compound  space group  case  functional  remark  result  experiment
Ga3NAs2  C2221  neutral Ga vacancy (next to 1 N), 24-atom cell, from the pure elements  HSE06 hybrid DFT  doubtful: it includes the strain energy of another functional's geometry  formation energy E_f 2.91 eV  -
IrTi₂Si₂  P4/mbm  (100) slab, 9.1 Å film  N12  -  E_surf 2.72 J/m2  -
Mg₂Si  Fm3̄m  Se_Si, 1 in 16  HSE06 hybrid DFT  doubtful: it includes the strain energy of another functional's geometry  ΔE_sub -0.76 eV  -
bcc V  -  (001) slab, 7.4 Å film  r2SCAN+rVV10  doubtful: it includes the strain energy of another functional's geometry  E_surf 2.84 J/m2  V (bcc, Im-3m): mean surface energy 2.5 J/m²
AlGa₃As₄  Pmm2  Si_Ga (site 2 of 2), 8.33% Si  DFT (PBEsol)  -  unit cell dimension a 4.024 angstrom; unit-cell parameter b 8.047 angstrom; cell length c 5.695 angstrom; average bond length at the dopant site (4 nearest neighbors) 2.405 angstrom; lattice volume change on a per-atom basis 0.176 %  -
TaMoS₂Se₂  P6̄m2  neutral v_S, 24-atom cell, from the pure elements  r2SCAN+D3(BJ)  -  formation energy E_f 3.02 eV  -
Hf₅C₄N  Immm  (010) slab, 9.2 Å film  HSE06 hybrid DFT  -  electron work function 3.39 eV  -
La2Ir4AsP3  P-4m2  Ga substituting for As, 1 in 4  DFT (PBEsol)  -  ΔE_sub 0.20 eV  -